Simulation summary

| Formula | Symmetry | Case | Method | Remark | Result |
|---|---|---|---|---|---|
| La2CeIn2 | Immm | - | DFT (PBEsol) | - | mean distance from Ce to its 9 nearest neighbours 3.502 Å |
| (100) CoIrTiGe surface | I-4m2 | film thickness 7.7 Å | mBEEF | - | calculated band gap 0.0 eV |
| (010) NiSrF₄ surface | Cmc2₁ | film thickness 7.2 Å | r2SCAN meta-GGA | not the ground state | electron affinity 3.5 eV |
| (10-10) dihafnium selenide surface | P6₃/mmc | film thickness 11.8 Å | optB88-vdW | - | work function 4.1 eV |